Calculated properties

Calculations on a Ta<sub>Zr</sub> center in cubic F6 Nb1 Zr1 [Fm-3m, cubic] (substituted fraction x = 1/4) with PBE yield a substitution energy of 3.70 eV.

With PET-OMat-S (machine-learned potential), we obtain for a Mo<sub>Ta</sub> center in hexagonal N3 Nb2 Ta1 [P-6m2, hexagonal] (substituted fraction x = 1/4) a substitution energy of 1.29 eV.

Calculations on a Pt<sub>Ni</sub> center in trigonal Co1 Ni1 Pd1 Si6 [P3m1, trigonal] (substituted fraction x = 1/4) with SevenNet-0 (machine-learned potential) yield a substitution energy of -0.04 eV.

Calculations on a Cl<sub>Se</sub> center in rhombohedral ordered InSe<sub>0.5</sub>S<sub>0.5</sub> [R3m, rhombohedral] (substituted fraction x = 1/7) with LDA (remark: doubtful: it includes the strain energy of another functional's geometry) yield a substitution energy of -0.03 eV.

With MACE-MPA-0 (machine-learned potential), we obtain for Ag substituting for Pt in PtPdSi [I-4m2] (1 in 8) (remark: doubtful) a substitution energy of 1.79 eV.

With MACE-MPA-0 (machine-learned potential), we obtain for an As<sub>N</sub> center (site 1 of 2) in tetragonal C1 Hf4 N2 [I-4m2, tetragonal] (substituted fraction x = 1/10) a substitution energy of 3.99 eV.

Calculations on Ni substituting for Fe in LaFeSi [P4/nmm] (1 in 8) with PBE yield a substitution energy of -0.51 eV.

Calculations on P substituting for Se in MgHgSeTe [R3m] (1 in 7) with r2SCAN+SOC (remark: doubtful: it includes the strain energy of another functional's geometry) yield a substitution energy of 1.91 eV.

Calculations on Cl substituting for S (next to 3 Mo) in TiMoS2Se2 [P3m1] (1 in 8) with LDA (remark: doubtful: it includes the strain energy of another functional's geometry) yield a substitution energy of 0.40 eV.

Calculations on a Li<sub>La</sub> center in fcc La (substituted fraction x = 1/27) with WC (remark: doubtful: it includes the strain energy of another functional's geometry) yield a substitution energy of 0.49 eV.

With PET-OMAD-S (machine-learned potential), we obtain for a Br<sub>S</sub> center in tetragonal ordered Ta<sub>2</sub>Se<sub>0.5</sub>S<sub>0.5</sub> [P4mm, tetragonal] (substituted fraction x = 1/4) a substitution energy of 1.66 eV.

With r2SCAN+D4, we obtain for a Se<sub>I</sub> center (site 1 of 2) in 4H-CdI<sub>2</sub> (substituted fraction x = 1/16) (remark: doubtful: it includes the strain energy of another functional's geometry) a substitution energy of 2.00 eV.

With PBEsol, we obtain for C substituting for B in AlB2-type HfB2 [P6/mmm] (1 in 16) a substitution energy of 2.08 eV.

Calculations on Zn substituting for Al (site 4 of 4) in InAl2Sb3 [P1] (1 in 8) with r2SCAN yield a substitution energy of 0.68 eV.

With PET-MAD-S 1.6 (machine-learned potential), we obtain for Al substituting for Ge (next to 4 Ge) in Ge3Si [R3m] (1 in 21) a substitution energy of 0.02 eV.

Calculations on a Zr<sub>Ti</sub> center in rhombohedral Na1 O2 Ti1 [R3m, rhombohedral] (substituted fraction x = 1/7) with PBEsol yield a substitution energy of -0.03 eV.

Calculations on an Al<sub>Si</sub> center in orthorhombic ordered Ge<sub>0.5</sub>Si<sub>0.5</sub>O<sub>2</sub> [Cmmm, orthorhombic] (substituted fraction x = 1/4) with PW91 (remark: doubtful: it includes the strain energy of another functional's geometry) yield a substitution energy of 0.70 eV.

With PET-OMAD-S (machine-learned potential), we obtain for an In<sub>Si</sub> center in monoclinic ordered Pt<sub>2</sub>Ge<sub>0.5</sub>Si<sub>0.5</sub> [C2/m, monoclinic] (substituted fraction x = 1/4) a substitution energy of 1.81 eV.

Calculations on an As<sub>Li</sub> center in cubic Li1 Pd3 [Pm-3m, cubic] (substituted fraction x = 1/8) with PBE yield a substitution energy of 0.17 eV.

Calculations on a Ga<sub>In</sub> center in chalcopyrite LiInTe<sub>2</sub> [I-42d, tetragonal] (substituted fraction x = 1/8) with MACE-MPA-0 (machine-learned potential) yield a substitution energy of 0.02 eV.

With SevenNet-l3i5 (machine-learned potential), we obtain for a Si<sub>Ga</sub> center in tetragonal Ga1 H4 Th2 [I4/mcm, tetragonal] (substituted fraction x = 1/6) a substitution energy of -0.20 eV.

With PBEsol, we obtain for Ag substituting for Pb in PbCdSe2 [R-3m] (1 in 7) (remark: doubtful) a substitution energy of 1.20 eV.

Calculations on Ga substituting for Zn in CdZnO2 [P3m1] (under -0.75% of biaxial strain in the (0001) plane (on the ordered crystal's own axes), 1 in 9) with PBEsol yield a substitution energy of -1.18 eV.

With MACE-MPA-0 (machine-learned potential), we obtain for a vanadium substitutional on W (site 1 of 3) in monoclinic ordered W<sub>0.375</sub>Mo<sub>0.625</sub>N [Cm, monoclinic] (substituted fraction x = 1/6) (remark: doubtful) a substitution energy of -1.56 eV.